Computed values

With the Bethe-Salpeter equation (on r²SCAN's bands), we obtain for RbSb(BF4)F3 in P213 (gap: G0W0) a S1 exciton binding energy (BSE) of 2.576 eV, a first bright exciton energy above S1 of 0.000 meV, a splitting between the lowest singlet and the first non-dark singlet of 0.000 meV, a total oscillator strength of the lowest bright exciton of 3.92 per nm³, an oscillator strength of the first bright exciton along its strongest polarization direction of 3.9 per nm³ and a singlet–triplet energy gap ΔEST of 1868.5 meV.
With the Bethe-Salpeter equation (on r²SCAN's bands), we obtain for LiCeNH2 in Cmcm a S1 exciton binding energy (BSE) of 0.395 eV, a first bright exciton energy above S1 of 5 meV, a total oscillator strength of the lowest bright exciton of 0.44 per nm³, an oscillator strength of the first bright exciton along its strongest polarization direction of 1.3 per nm³ and a singlet–triplet energy gap ΔEST of 73.7 meV.
With the Bethe-Salpeter equation (on r²SCAN's bands), we obtain for K2TlF3 in I4/mmm a S1 exciton binding energy (BSE) of 0.882 eV, a first bright exciton energy above S1 of 0.000 meV, a total oscillator strength of the lowest bright exciton of 3.20 per nm³ and a singlet–triplet energy gap ΔEST of 286.6 meV.
With the Bethe-Salpeter equation (on r²SCAN's bands), we obtain for elpasolite Cs2NaScBr6 in Fm-3m a S1 exciton binding energy (BSE) of 1.533 eV, a first bright exciton energy above S1 of 404 meV, a total oscillator strength of the lowest bright exciton of 1.44 per nm³ and a singlet–triplet energy gap ΔEST of 110.3 meV.
Calculations on Ga2ZrCl6 in Fm-3m with the Bethe-Salpeter equation (on r²SCAN's bands) yield a S1 exciton binding energy (BSE) of 1.077 eV, a first bright exciton energy above S1 of 305 meV, a total oscillator strength of the lowest bright exciton of 2.29 per nm³ and a singlet–triplet energy gap ΔEST of 168.0 meV.
Calculations on K3VO4 in I-43m (gap: G0W0) with the Bethe-Salpeter equation (on r²SCAN's bands) yield a S1 exciton binding energy (BSE) of 2.743 eV, an energy spacing from the lowest singlet (S1) to the first bright excitonic state of 286 meV, a total oscillator strength of the lowest bright exciton of 0.98 per nm³, an oscillator strength of the first bright exciton along its strongest polarization direction of 1.0 per nm³ and a singlet–triplet energy gap ΔEST of 372.5 meV.
With the Bethe-Salpeter equation (on r²SCAN's bands), we obtain for Rb3TaSe4 in Pnma (gap: HSE06) a S1 exciton binding energy (BSE) of 1.098 eV, a first bright exciton energy above S1 of 260 meV, a splitting between the lowest singlet and the first non-dark singlet of 260 meV, a total oscillator strength of the lowest bright exciton of 0.38 per nm³, an oscillator strength of the first bright exciton along its strongest polarization direction of 1.1 per nm³ and a singlet–triplet energy gap ΔEST of 213.3 meV.
Calculations on Au2O3 in Fdd2 (gap: G0W0) with the Bethe-Salpeter equation (on r²SCAN's bands) yield a S1 exciton binding energy (BSE) of 0.410 eV, a splitting between the lowest singlet and the first non-dark singlet of 0.000 meV and a singlet–triplet energy gap ΔEST of 201.7 meV.